Calculated properties

At the r2SCAN+rVV10 and r2SCAN level, BaSr3S4 in Cmmm, no. 65 shows a vibrational frequency with the highest IR intensity of 170 cm-1, an I_IR of the strongest band of 633 km/mol, a combined IR intensity of all vibrational modes of 2830 km/mol and a maximum polar LO phonon wavenumber of 286 cm-1.